DFT results

Compound	Space group	System	Method	Remark	Result
orthorhombic LaCrC2	Amm2, #38	at p = 8 GPa	LDA	-	orbital magnetic moment of the most magnetic element -0.003 Bohr magnetons
orthorhombic VFeRhPt	Pmmm, #47	-	PBEsol	doubtful	orbital magnetic moment of the most magnetic element 0.056 Bohr magnetons
cubic MnRuRhGe	F-43m, #216	-3% biaxial strain in (001), no Poisson relaxation	LDA	-	orbital magnetic moment of the most magnetic element 0.042 Bohr magnetons; strain-induced change in total energy 45.00 meV per atom; average in-plane stress (tensile positive) -19.52 GPa
cubic NiRhPdGa	F-43m, #216	(001) biaxial strain, ε = -1%	PBEsol	-	orbital magnetic moment of the most magnetic element 0.076 Bohr magnetons; strain-induced change in total energy 0.720 meV per atom; average in-plane stress (tensile positive) -0.751 GPa
trigonal Fe2Co	P-3m1, #164	(0001) biaxial strain, ε = +2.4%	PBEsol	-	orbital magnetic moment of the most magnetic element 0.057 Bohr magnetons; strain-induced change in total energy 16.15 meV per atom; average in-plane stress (tensile positive) 9.739 GPa
trigonal manganese disulphide	P-3m1, #164	(0001) biaxial strain, ε = +1.2%	rev-vdW-DF2	-	orbital magnetic moment of the most magnetic element 0.002 Bohr magnetons; strain-induced change in total energy 1.461 meV per atom; average in-plane stress (tensile positive) 1.456 GPa
tetragonal CoNi3	I4/mmm, #139	-	LDA	-	orbital magnetic moment of the most magnetic element 0.071 Bohr magnetons
orthorhombic RuCoPtPd	Pmmm, #47	constrained to the FeCoPtPd lattice	PBEsol	-	orbital magnetic moment of the most magnetic element 0.036 Bohr magnetons